Compound; Symmetry; Functional; Result
ordered LaGa0.5Al1.5; #25; DFT-r2SCAN; "gallium 4p occupation number per atom 2.4; band center ε_4p − E_F of occupied Ga states -2.02 eV; aluminum 3p occupation number per atom 2.3; band center ε_3p − E_F of occupied Al states -2.03 eV"
(C4H4N2)(C6H2O2F4); #2; r2SCAN+rVV10; theoretical band gap 1.80 eV
calcium rhodium aluminum boride (Ca2Rh5AlB2); #127; DFT-r2SCAN; resistivity–mean free path product along the worst axis 22.4 ×10⁻¹⁶ Ω m²
La5Cu2Zn intermetallic; #140; DFT-r2SCAN; "plasma frequency 2.26 eV; root-mean-square Fermi velocity 2.37 ×10⁵ m/s; ρ_0 × λ 25.1 ×10⁻¹⁶ Ω m²; minimum plasma frequency 2.21 eV; largest principal plasma frequency 2.36 eV; best-axis ρλ 24.5 ×10⁻¹⁶ Ω m²"
barium magnesium antimonide (BaMg5Sb4); #164; r2SCAN+rVV10; "barium 5p occupation number per atom 6.0; occupied Ba 5p band center relative to the valence band maximum -13.58 eV; antimony 5s occupation number per atom 1.8; occupied Sb 5s band center relative to the valence band maximum -8.97 eV; antimony 5p occupation number per atom 5.0; occupied Sb 5p band center relative to the valence band maximum -2.05 eV"
KPrSiS4; P21; r2SCAN+rVV10; "stiffness coefficient c44 11.2 GPa; stiffness coefficient c55 15.8 GPa; stiffness coefficient c66 15.0 GPa; stiffness coefficient c15 -11.2 GPa; stiffness coefficient c25 0.9 GPa; stiffness coefficient c35 0.2 GPa"
YPtGe2; Cmcm; DFT-r2SCAN; "mean Bader effective charge Q_B of Y 1.77 e; mean Bader effective charge Q_B of Pt -1.43 e; mean Bader effective charge Q_B of Ge -0.17 e"
Ca2NiGa3 intermetallic; #8; DFT-r2SCAN; volume per atom 19.8 Å^3/atom
Co2Ti3Sb(PO4)6; #1; r2SCAN+U shifted to the HSE06 gap; "refractive index in the long-wavelength limit 1.86; optical permittivity ε_opt 3.45; refractive index n (λ = 589 nm) 1.91; double refraction at long wavelengths 0.008; birefringence at 589 nm 0.039; energy at which direct absorption first reaches 1 per micrometre 1.62 eV"
Y3CoGa3; C2/m; DFT-r2SCAN; total magnetic moment per atom 0.00 μB per atom
Sr3In4 intermetallic; #71; DFT-r2SCAN; bulk modulus 30 GPa
V4WS8; P63/mmc; DFT-r2SCAN; bulk modulus 85 GPa
strontium platinum oxide (Sr2Pt2O7); #227; DFT-r2SCAN; "unscreened intraband plasma energy 1.18 eV; solar absorptance α_s (opaque) 72 %; visible light transmittance of a 10 nm film 76 %; average interband dielectric loss factor ε″ over the 800–2500 nm band 8.5"
calcium magnesium selenide (CaMgSe2); #63; DFT-HSE06; theoretical band gap 3.19 eV
Rb6AlSb3; P21/m; r2SCAN+rVV10; energy separation ΔE to the next valence band 0.16 eV
K3NaBe2F8; P-3m1; DFT-r2SCAN; "electric field gradient (EFG) V_zz at sodium nuclei -0.40 ×10²¹ V/m²; Na-site field-gradient asymmetry parameter 0.00; magnitude of the Na quadrupole coupling constant 0.995 MHz; highest pure quadrupole resonance frequency of sodium 0.497 MHz; electric field gradient (EFG) V_zz at beryllium nuclei -0.22 ×10²¹ V/m²; Be-site field-gradient asymmetry parameter 0.00"